chalcopyrite CuAlS2, (110) slab, slab thickness = 7.4 Å by DFT-PBEsol => electron affinity 3.9 eV
HfRe2 in P63/mmc, hexagonal by optB88-vdW (remark: doubtful: it includes the strain energy of another functional's geometry) => formation energy -0.4 eV/atom